Calculated properties

According to r2SCAN, FeMnN2 [P-3m1] has a shear modulus of 112 GPa and a Young's modulus of 283 GPa.

According to r2SCAN+rVV10, a film of RbHoO2(0001) on t-HfO2(101) has a work of separation of 0.263 J/m², a shortest distance across of 3.31 Å and an interface dipole of -0.749 eV.

According to r2SCAN, Sr3Ir deposited on amorphous hafnium oxide (remark: a learned potential made the glass; this method failed a lab check: effective work function on HfO₂) has an effective work function of 3.26 eV.

According to r2SCAN+rVV10 with HSE06 band edges, silica(001) (I-42d)/ScAlN2(010) [wurtzite (10-10)] has a valence offset (film less substrate) of -3.14 eV and a conduction offset (film less substrate) of 0.478 eV.

According to r2SCAN+rVV10, R-3 CaSnF6(01-12) on 6H SiC(0001)B has a shortest distance across of 1.81 Å.

According to r2SCAN+rVV10 with HSE06 band edges, silica(101) (P41212)/niobium pentoxide (100) has a valence offset (film less substrate) of -0.517 eV and a conduction offset (film less substrate) of 2.93 eV.

At the r2SCAN level, tungsten on zinc sulfide (001) shows an interface energy of 2.02 J/m².

At the HSE06 with r2SCAN's spin-orbit shift level, a magnesium thioaluminate/MoSi2N4 heterobilayer shows a calculated lower sheet's gap of 2.40 eV and a calculated upper sheet's gap of 3.02 eV.

At the r2SCAN level, CaW on amorphous Al2O3 (remark: a learned potential made the glass) shows a work function of the parted electrode of 2.81 eV and a unrelaxed work of separation of 2.63 J/m².

According to r2SCAN+rVV10 with HSE06 band edges, aluminum phosphate (10-10)/bismuth niobate (010) has a valence offset (film less substrate) of -6.63 eV and a conduction offset (film less substrate) of -2.93 eV.

According to r2SCAN, Au3Tl deposited on amorphous zirconia (remark: a learned potential made the glass; this method failed a lab check: effective work function on HfO₂) has an effective work function of 4.42 eV.

At the r2SCAN+rVV10 with HSE06 band edges level, magnesium aluminate (100)/cubic lead titanate (100) shows a valence offset (film less substrate) of -2.62 eV and a conduction offset (film less substrate) of 1.94 eV.

According to r2SCAN+rVV10, a film of strontium oxide (100) on calcium carbonate (10-14) has a work of separation of 0.583 J/m², a shortest distance across of 2.34 Å and an interface dipole of -1.14 eV.

At the HSE06+SOC level, GaAsSb (50% Sb)/Al0.3125Ga0.6875As0.625Sb0.375, strained to InP (001) shows an electron barrier from the first layer into the second of 0.181 eV, a hole barrier from the first layer into the second of 0.160 eV, a calculated first layer's gap of 0.741 eV and a calculated second layer's gap of 1.08 eV.

According to r2SCAN, Mg4Bi2O9 [P-3c1] has a calculated least direct gap of 1.90 eV.

At the r2SCAN+rVV10 level, a film of magnesium telluride (10-10) on Sr2PdO3(101) shows a work of separation of 1.15 J/m², a shortest distance across of 1.96 Å and an interface dipole of 3.79 eV.

At the r2SCAN+rVV10 with HSE06 band edges level, tantalum(110)/magnesium oxide (110) (rock salt structure) shows an electron barrier of 2.39 eV.

At the r2SCAN+rVV10 level, P63/mmc Cd(10-10) on P63/mmc BaNiO3(10-10) (remark: this method failed a lab check: work of separation) shows a work of separation of 0.796 J/m².

According to r2SCAN+rVV10 with HSE06 band edges, calcium zirconate (100)/copper tungsten sulfide (001) has a valence offset (film less substrate) of -0.974 eV and a conduction offset (film less substrate) of 2.36 eV.

At the r2SCAN+rVV10 level, a film of gallium arsenide (110) on cadmium telluride (110) shows a work of separation of 0.401 J/m², a shortest distance across of 2.54 Å and an interface dipole of 0.176 eV.

At the r2SCAN+rVV10 level, a film of iron rhodium (110) on 4H silicon carbide (10-10) shows a shortest distance across of 2.06 Å and an interface dipole of -0.145 eV.

According to r2SCAN+rVV10 with HSE06 band edges, ZrSSe on PtTeS (remark: this method failed a lab check: barrier for holes) has a hole barrier from the lower sheet into the upper of -0.127 eV.

At the r2SCAN+rVV10 with HSE06 band edges level, calcium selenide (100)/copper aluminum ditelluride (001) shows a valence offset (film less substrate) of 0.554 eV and a conduction offset (film less substrate) of 1.29 eV.

At the r2SCAN+rVV10 with HSE06 band edges level, cubic carbon(110)/zinc-blende boron nitride (100), fit 2 shows a valence offset (film less substrate) of 1.74 eV and a conduction offset (film less substrate) of 1.26 eV.

At the r2SCAN level, the (100) surface of Zr3NbN [Pm-3m] shows a surface energy of 1.78 J/m².

At the r2SCAN+rVV10 with HSE06 band edges level, strontium sulfide (100)/copper gallium oxide (01-12) shows a valence offset (film less substrate) of -0.105 eV and a conduction offset (film less substrate) of 0.871 eV.

At the r2SCAN with HSE06 band edges level, titanium on In2AsP(001) (remark: this method failed a lab check: a barrier's change between two contacts on one III–V crystal; this method failed a lab check: a barrier's change between two nitrides or other such compounds on Si or Ge) shows an electron barrier of -0.0587 eV and a hole barrier of 0.809 eV.

According to r2SCAN+rVV10, a film of titanium diselenide (0001) on calcium telluride (100) (remark: this method failed a lab check: work of separation) has a work of separation of 0.344 J/m².

According to r2SCAN+rVV10, a film of calcium magnesium nitride (0001) on strontium sulfide (100) has a work of separation of 0.552 J/m², a shortest distance across of 2.64 Å and an interface dipole of 0.477 eV.

At the r2SCAN level, In2Zr6N [Fm-3m] (remark: the crystal is unstable) shows an energy given off on taking up solid Mg of 0.17 eV per Mg atom.

According to r2SCAN+rVV10, a film of niobium arsenide (001) on lead sulfide (100) has a shortest distance across of 2.47 Å and an interface dipole of -0.0169 eV.

At the HSE06+SOC level, InAs/Al0.375Ga0.625As0.0625Sb0.9375 on InP(001) shows an electron barrier from the first layer into the second of 1.11 eV, a hole barrier from the first layer into the second of -0.521 eV, a calculated first layer's gap of 0.319 eV and a calculated second layer's gap of 0.907 eV.